## pyrite-type MgTe2 (Pa-3)
r2SCAN+rVV10 results
magnetic moment per atom: 0.00 Bohr magnetons per atom

## Ta3Ag2S6 (P6_3/mmc, no. 194)
DFT-r2SCAN results
magnetic moment per atom: 0.00 Bohr magnetons per atom

## Mg2SrN2 (Pnma, no. 62)
DFT-HSE06 results
magnetic moment per atom: 0.00 Bohr magnetons per atom

## NbLi8O6 (P-1, no. 2)
DFT-r2SCAN results
magnetic moment per atom: 0.00 Bohr magnetons per atom

## HfCaN2 (P6_3mc, no. 186)
DFT-r2SCAN results
magnetic moment per atom: 0.00 Bohr magnetons per atom

## Ga2Co3Be10Cu5O10 (P3m1, no. 156)
DFT-r2SCAN results
remark: the magnetic order is undecided
magnetic moment per atom: 0.18 Bohr magnetons per atom

## BeZnSi2N4 (I-4, no. 82)
DFT-r2SCAN results
magnetic moment per atom: 0.00 Bohr magnetons per atom

## IrYO4 (P2_1/c, no. 14)
DFT-r2SCAN results
magnetic moment per atom: 0.00 Bohr magnetons per atom

## HfTi2O6 (Fddd)
r2SCAN+rVV10 results
magnetic moment per atom: 0.00 Bohr magnetons per atom

## Ba3O2Te (Immm)
r2SCAN+rVV10 results
magnetic moment per atom: 0.00 Bohr magnetons per atom

## Rh2BaP4 (I4/mmm, no. 139)
DFT-r2SCAN results
magnetic moment per atom: 0.00 Bohr magnetons per atom

## CuZrTiO5 (P212121)
r2SCAN+U+rVV10 results
magnetic moment per atom: 0.00 Bohr magnetons per atom

## Mn3MoN4 (P63/mmc)
DFT-r2SCAN results
magnetic moment per atom: 0.00 Bohr magnetons per atom

## NiMgAs (F-43m, no. 216)
r2SCAN+rVV10 results
magnetic moment per atom: 0.00 Bohr magnetons per atom

## MnInReO7 (P-3)
r2SCAN+U+rVV10 results
remark: the magnetic order is undecided
magnetic moment per atom: 0.30 Bohr magnetons per atom

## Ti4CuS8 (F-43m, no. 216)
DFT-r2SCAN results
magnetic moment per atom: 0.00 Bohr magnetons per atom

## RhRuLa2Ge2 (P-4m2, no. 115)
DFT-r2SCAN results
magnetic moment per atom: 0.00 Bohr magnetons per atom

## CdGa4Sb4Se (R3m)
r2SCAN+rVV10 results
magnetic moment per atom: 0.00 Bohr magnetons per atom

## Sn2OsZrHf (I4mm, no. 107)
DFT-r2SCAN results
magnetic moment per atom: 0.00 Bohr magnetons per atom

## RuTaO5 (P2/c)
DFT-r2SCAN results
magnetic moment per atom: 0.00 Bohr magnetons per atom

## Ga6Cu6Y (Immm, no. 71)
DFT-r2SCAN results
magnetic moment per atom: 0.00 Bohr magnetons per atom

## Ni3GaN (Pm-3m)
DFT-r2SCAN results
magnetic moment per atom: 0.00 Bohr magnetons per atom

## HgRh2S4 (Fd-3m)
DFT-r2SCAN results
magnetic moment per atom: 0.00 Bohr magnetons per atom

## In15HgO24 (P1, no. 1)
DFT-r2SCAN results
remark: the magnetic order is undecided
magnetic moment per atom: 0.03 Bohr magnetons per atom